{"formula": "B-doped Σ7 (21-30)[0001] symmetric tilt grain boundary of hcp Ru", "case": "most energetically favourable interstice, solute density of one atom per 0.61 nm²", "xc": "r²SCAN", "remark": "this method missed its lab check", "segregation energy with respect to the interstitial solute in bulk Ru (negative if bound) [eV]": -1.95}